Calculations on gaseous Htriaz (name: 1,3-diisopropyltriazene) with binary-encounter-Bethe (BEB) theory on Hartree-Fock orbitals with an ωB97M-V threshold yield a maximum total electron-impact ionization cross section of 21.2 Å².
With GGA-PBEsol, we obtain for W [Im-3m] (under a constant hydrostatic tension of 2 GPa, in shear on (112) along [-1-11], other stresses relaxed, stress and strain counted from the hydrostatic state) a shear stress (true) at 1.4% applied shear strain of 2.22 GPa, a shear stress (true) at 3.5% applied shear strain of 5.49 GPa, a shear stress (true) at 7% applied shear strain of 10.4 GPa, a shear stress (true) at 10.5% applied shear strain of 14.4 GPa, a shear stress (true) at 14% applied shear strain of 17.0 GPa and a shear stress (true) at 17.5% applied shear strain of 18.0 GPa.